[r²SCAN] AlSc2B6 [P6/mmm]: density = 3.55 g/cm³, E_coh per atom = 6.04 eV/atom, Fermi-level density of states = 0.229 per eV per atom
[r2SCAN+rVV10] TiHf2O6 [P21/c]: bulk elastic modulus = 136 GPa
[r2SCAN+rVV10] Cs5P2I(001) surface [I4/mcm] (remark: may be polar): surface formation energy = 0.21 J/m^2
[the study of a defect (r2SCAN, against HSE06's band edges)] SnBeCu2Se4 [I-4], palladium in an interstitial position (Pd_i): mid-gap defect formation energy in the most favourable chemical-potential limit = 1.76 eV, midgap interstitial formation energy E_form relative to the elemental phase = 1.11 eV